{"formula": "La2Fe2Si2N", "sg": "C2/m, no. 12", "xc": "r2SCAN meta-GGA", "magnetic moment [μB per atom]": 0.0}
{"formula": "BaSr2Cu3O6", "sg": "P4/mmm, no. 123", "xc": "r2SCAN+U", "magnetic moment [μB per atom]": 0.0}
{"formula": "Ca2CuO2Cl2", "sg": "I4/mmm", "xc": "r2SCAN+U", "magnetic moment [μB per atom]": 0.0}
{"formula": "Ca2VO4", "sg": "I-42d, no. 122", "xc": "r2SCAN+U", "magnetic moment [μB per atom]": 0.0}
{"formula": "Y6NiIn2", "sg": "P-62m, no. 189", "xc": "r2SCAN meta-GGA", "magnetic moment [μB per atom]": 0.3}
{"formula": "Rb4KF6", "sg": "R-3c", "xc": "r2SCAN meta-GGA", "magnetic moment [μB per atom]": 0.1}
{"formula": "NbVO4", "sg": "C2/m, no. 12", "xc": "r2SCAN+U", "magnetic moment [μB per atom]": 0.0}
{"formula": "Ba2Cu2US5", "sg": "C2/m, no. 12", "xc": "r2SCAN meta-GGA", "magnetic moment [μB per atom]": 0.2}
{"formula": "Ba3TiAs3", "sg": "Cmce, no. 64", "xc": "r2SCAN+rVV10", "magnetic moment [μB per atom]": 0.1}
{"formula": "FeCoGa2", "sg": "I4/mmm, no. 139", "xc": "r2SCAN meta-GGA", "magnetic moment [μB per atom]": 0.0}
{"formula": "CuZn2MnS4", "sg": "I-42m, no. 121", "xc": "r2SCAN meta-GGA", "magnetic moment [μB per atom]": 0.5}
{"formula": "Ca2Fe2Ge2C", "sg": "C2/m", "xc": "r2SCAN meta-GGA", "magnetic moment [μB per atom]": 0.0}